DFT results

According to DFT-LDA, Zn$_{4}$S$_{2}$SeTe in P3m1 (P3m1 chemical order, 30% hetero-pairs) (remark: doubtful: it includes the strain energy of another functional's geometry) has a relative energy taking the P3m1 atomic ordering with 20% unlike-species pairs as zero of -0.036 meV/atom.
According to MACE-MPA-0 (machine-learned potential), Cd2HgZn3Te6 in P3m1 (P3m1 order with 10% unlike pairs) has a relative energy taking the P3m1 atomic ordering with 20% unlike-species pairs as zero of 0.472 meV/atom.
According to DFT-LDA, Ge$_{2}$SbInTe$_{5}$ in P3m1 (P3m1 chemical order, 10% hetero-pairs) (remark: doubtful: it includes the strain energy of another functional's geometry) has a relative energy taking the P3m1 atomic ordering with 20% unlike-species pairs as zero of 1.973 meV/atom.
According to MS2, TiMo2SiC4 in P3m1 (P3m1 order with 30% unlike pairs) (remark: doubtful: it includes the strain energy of another functional's geometry) has a relative energy taking the P3m1 atomic ordering with 20% unlike-species pairs as zero of 23.59 meV/atom.
According to Stillinger-Weber (force field), Cd4SSeTe2 in P3m1 (P3m1 order with 10% unlike pairs) has a relative energy taking the P3m1 atomic ordering with 20% unlike-species pairs as zero of -0.113 meV/atom.
According to WC, In$_{2}$GaAlN$_{4}$ in P3m1 (P3m1 chemical order, 10% hetero-pairs) (remark: doubtful: it includes the strain energy of another functional's geometry) has a relative energy taking the P3m1 atomic ordering with 20% unlike-species pairs as zero of -3.035 meV/atom.
At the DFT (r2SCAN) level, SnGe$_{5}$Si$_{2}$ in P3m1 (P3m1 chemical order, 30% hetero-pairs) shows a relative energy taking the P3m1 atomic ordering with 20% unlike-species pairs as zero of 0.390 meV/atom.
According to PBEsol+D3(BJ), SnSSe in P3m1 (P3m1 chemical order, 40% hetero-pairs) (remark: doubtful: it includes the strain energy of another functional's geometry) has a relative energy taking the P3m1 atomic ordering with 20% unlike-species pairs as zero of 1.635 meV/atom.